DFT results

* Cu2O(100) with 5.6 bridging OH/nm² (model of native copper oxide), reaction HfCp2Cl2 → Hf(C5H5)2Cl* + Cl* (HfCp2Cl2 = dichlorobis(cyclopentadienyl)hafnium), 1.43 nm² cell, gas at 10 Pa: transition-state theory on r2SCAN+rVV10 (remark: this method missed its lab check on sticking probabilities; with estimated vibrations) log10 of the first-order pre-exponential factor for reaction of the adsorbed species in s⁻¹ at 250 °C 12.8, log10 of the surface reaction rate constant relative to the adsorbed state, k in s⁻¹, T = 250 °C 10.8
* amorphous HfO2 with 6.7 OH/nm², reaction RuCp2 → Ru(C5H5)* + C5H5* (RuCp2 = bis(cyclopentadienyl)ruthenium), 1.19 nm² cell: HSE06-D3(BJ)//r2SCAN+rVV10 (remark: not checked against measurements; one patch of a glass that a learned potential made) energy of the adsorbed products relative to the separated reactants 0.77 eV
* wurtzite-type Zn0.67Mg0.33O with calcium substituted on 8.33% of the cation sites, stress-free, one quasi-random Zn28Mg16Ca4O48 cell: PBEsol (remark: not checked against measurements) lattice parameter a 3.292 Å, lattice constant c 5.184 Å
* amorphous InGaZnO4, O atom (bonded to 1 Ga and 2 Zn; 3.74 Å from the defect) at an O vacancy (charge 0; the missing O was bonded to 1 Ga and 2 Zn; nearest metals Zn at 1.8 Å, Zn at 2.4 Å, Ga at 3.5 Å, Zn at 3.6 Å and Zn at 3.6 Å): HSE06 on r2SCAN geometries (remark: such values missed their lab check; a learned potential made the glass; it may ionize in a larger cell; includes a lasting rearrangement of the glass) C_Q(¹⁷O) -4.31 MHz
* gas-phase dissociative electron attachment e⁻ + GeMeF2 → GeMeF⁻ + F: PBE0-D3(BJ)//ωB97X-D3(BJ) (remark: not checked against measurements) thermodynamic energy threshold E_thr at 0 K 3.16 eV
* L12 Al3Sc Σ5 (310)[001] STGB containing Ti substituted for Sc, 0.95 solute atoms per nm²: RPBE (remark: not checked against measurements) segregation energy relative to the equivalent site in bulk Al3Sc (negative if bound), most stable site -0.23 eV
* Si(100)-(2×1), with one H on each dimer atom, C atom (in C9H24HfN3; bonded to 3 H and C; one of 3 alike) of the adsorbed product of the step Si-H* + Hf(NEtMe)4 → Si-Hf(NEtMe)3* + HNEtMe, coverage 0.85 per nm²: HSE06 ΔSCF on r2SCAN+rVV10 geometries (remark: its lab check passed, but had no case like this; the product may have lower forms) C 1s binding energy (referenced to the vacuum level of the adsorbate-free surface, calibrated to one measured line) 290.09 eV
* alpha-quartz SiO2 in P3_221, No. 154, As incorporated on the O sublattice, in its lowest form at each charge: HSE06 (remark: the supercell may bias an open shell's anisotropy; not checked against measurements) defect level E(0/-1) − E_v, hydrostatic strain with ΔV/V₀ = -1.5% 5.133 eV, defect level E(0/-1) − E_v, hydrostatic strain with ΔV/V₀ = +1.5% 5.090 eV, (0/-1) charge transition level above the VBM at -2% biaxial strain in the (001) plane 5.169 eV, (0/-1) charge transition level above the VBM at +2% biaxial strain in the (001) plane 5.011 eV, Fermi level above E_V at which the stable charge state changes between 0 and -1, for the lowest-energy defect orientation at -1% strain under uniaxial stress along [100] 5.137 eV, Fermi level above E_V at which the stable charge state changes between 0 and -1, for the lowest-energy defect orientation at +1% strain under uniaxial stress along [100] 5.098 eV
* clean AlN(10-10), etch step *NH2 + *NH → *N + NH3(g) (NH3 forming from NH2 and a neighbouring NH; once the site has reacted with 3 HF), 0.93 nm² cell: transition-state theory on ωB97M-V//r2SCAN+rVV10 (remark: not checked against measurements; the initial surface may have a lower form; the products lie above the transition state) log10 of the rate constant of the barrier-crossing step at 25 °C, with k in s⁻¹ -39.9, log10 of the rate constant of the barrier-crossing step at 250 °C, with k in s⁻¹ -16.9, log10 of the rate constant of the barrier-crossing step at 600 °C, with k in s⁻¹ -4.7
* clean TiN(100), reaction MoF6 → MoF6* (between the inhibitors) at a full inhibitor layer of butylphosphonic acid (bound by BuPO3H2 → PC4H10O3* + ½ H2; 5.6 per nm²), less one molecule per cell,, 1.78 nm² cell: optB88-vdW//r2SCAN+rVV10 (remark: not checked against measurements; the top may be a constrained point on the way into the layer) E_TS relative to the separated reactants -1.22 eV
* gaseous Hf(CH2tBu)Cl2, name: dichloro(neopentyl)hafnium: ωB97M-V//ωB97X-D3(BJ) (remark: not checked against measurements) electron affinity (adiabatic) 1.06 eV
* hydrogen-free silicon oxycarbide glass with 9 atomic percent carbon (simulated as Si42C10O64), one N2 molecule, at one cell's lowest site, centred 3.26 Å from the nearest atom of the undisturbed glass, closest contact N to O 3.16 Å: r2SCAN on r2SCAN+rVV10 geometries (remark: not checked against measurements; the glass is a bond-switching model; for the intact gas, which may also react with the glass) dissolution energy (referenced to the free gas, negative if favorable) -0.09 eV